DFT results

Formula  Symmetry  System  Functional  Result  lab value
Al1 Na2 S4 Tl1  I$\bar{4}$  -  r2SCAN  CBM effective mass 0.48 m_0  -
Cs1 Te3 Y1 Zn1  Cmcm  -  r2SCAN+rVV10  lowest zone-center optical phonon frequency 30 1/cm; maximum phonon frequency ω$_{max}$ at Γ (with NAC) 203 1/cm  -
Ba1 Se4 Zr2  P2$_1$/m  -  r2SCAN+rVV10  magnetization M 0.00 Bohr magnetons per atom  -
orthorhombic distrontium germanide  -  -  r2SCAN+rVV10, averaged at 300 K  ⟨m$_h$*⟩ 0.62 m_0  -
ordered W$_{0.5}$Mo$_{0.5}$Se$_2$  P$\bar{6}$m2  -  r2SCAN  volume 21.7 A^3/atom  -
SrCaAg2Bi2  P21/m  -  PBEsol  ΔH$_f$ -0.60 eV atom⁻¹  -
K1 Mn1 Sb1  P4/nmm  -  r2SCAN+rVV10  energy separation between the highest and second-highest valence bands at the VBM k-point 0.00 eV; smallest splitting between the lowest and next conduction bands near the conduction band minimum 0.00 eV; minimum splitting between the top two valence bands near the VBM 0.00 eV  -
ZrNiPt2  I4/mmm  -  r2SCAN  calculated density 14.61 g/cm3; E$_{compound}$ − E$_{competing}$ phases 42 meV atom⁻¹; energy of cohesion 6.30 eV atom⁻¹; DOS(E$_F$) 0.45 per eV per atom  -
I2 Te2 Zn3  Pmn2$_1$  -  r2SCAN+D4  DOS effective mass of electrons m$_{de}$ 0.22 m_0; smallest splitting between the lowest and next conduction bands near the conduction band minimum 0.51 eV; electron effective mass in the lightest direction 0.17 m_0; largest principal value of the conduction-band effective mass tensor 0.33 m_0; energy of the next band above the CBM at the same k-point, relative to the CBM 0.61 eV; hole density-of-states effective mass 1.81 m_0  -
Ga2 H1 Se2 Si1  P$\bar{3}$m1  -  r2SCAN+rVV10  computed Kane energy E$_P$ of the lowest direct interband transition 0.03 eV; computed absorption onset offset E$_{onset}$ − E$_g$ 0.62 eV  -
Ga2 O11 Si4  P1  -  r2SCAN  magnetization M 0.00 Bohr magnetons per atom  -
As1 Pd1 Sr1  P6$_3$/mmc  -  r2SCAN  unscreened plasma frequency ω$_p$ from the r²SCAN functional 4.65 eV; ρ(300 K) for 8 nm × 8 nm wire from r2SCAN 30.5 micro-ohm cm; Ziman resistivity ρ$_e$-ph at T = 77 K (r²SCAN) 6.23 micro-ohm cm; temperature coefficient of the phonon-limited resistivity at 300 K in r2SCAN 0.35 % per K; electron transport lifetime τ$_{tr}$ at 300 K (Drude model, r2SCAN) 7.2 fs; resistivity ratio of the least conductive to the most conductive direction at the r2SCAN level 24.06  -
potassium niobate (KNbO$_3$)  R$\bar{3}$  -  r2SCAN  computed E$_{gap}$ 4.42 eV  -
Au1 Ra1  Pm$\bar{3}$m  -  PBEsol  calculated density 10.84 g/cm3; DOS(E$_F$) 0.88 per eV per atom  -
CdI2-type titanium dibromide  P$\bar{3}$m1  -  rev-vdW-DF2  magnetization M 0.00 Bohr magnetons per atom  -
As2 Na1 Rh2  I4/mmm  element: Na  PBEsol, harmonic  lowest zone-centre optic phonon wavenumber calculated with PBEsol (negative when imaginary) 112 1/cm; GGA-PBEsol frequency of the top Gamma-point phonon excluding the LO shift 267 1/cm; lowest cell-doubling zone-boundary phonon frequency from PBEsol (imaginary frequencies given as negative) 14 1/cm; most negative imaginary-mode wavenumber calculated with the PBEsol functional (0 if none) 0 1/cm; maximum phonon frequency (PBEsol) 274 1/cm; average phonon frequency (PBEsol) 162 1/cm  -
Li1 O2 Tl1  I4$_1$/amd  -  vdW-DF-cx  ΔH$_f$ -1.19 eV atom⁻¹  -
2H-lead iodide  -  -  HSE06  computed E$_{gap}$ 2.91 eV  band gap 2.32 eV (hexagonal, 298 K)
B2 Hf1 Mo1  Amm2  -  PBEsol  intrinsic (phonon-limited) resistivity along the easy transport direction at 300 K 12.08 micro-ohm cm; electrical resistivity anisotropy ratio (max/min) 1.76; phonon contribution to the electrical resistivity at 77 K (Ziman formula) 1.39 micro-ohm cm; phonon-limited temperature coefficient of resistivity α (300 K) 0.447 % per K; Drude relaxation time at 300 K 39.6 fs; unscreened plasma energy ħω_p calculated with the PBEsol functional 2.78 eV  -
F6 Fe1 Li1 Rb2  Fm$\bar{3}$m  -  derived from harmonic phonons (r2SCAN+U, with PBE+U's Born charges)  r2SCAN+U lattice heat capacity per unit volume at 298 K in the harmonic approximation 2.66 MJ/(m³·K)  -
antimonyl iodide (SbOI)  P4/nmm  -  r2SCAN  CBM effective mass 0.30 m_0  -
AuSbS  Pca21  -  r2SCAN+D4  calculated density 7.93 g/cm3; E$_{compound}$ − E$_{competing}$ phases 42 meV atom⁻¹  -
Mg6Ni16Si7  Fm-3m  -  r2SCAN  calculated density 6.05 g/cm3; E$_{compound}$ − E$_{competing}$ phases -59 meV atom⁻¹; energy of cohesion 4.58 eV atom⁻¹; DOS(E$_F$) 0.58 per eV per atom  -
KSe  P-62m  -  r2SCAN  volume 34.8 A^3/atom  -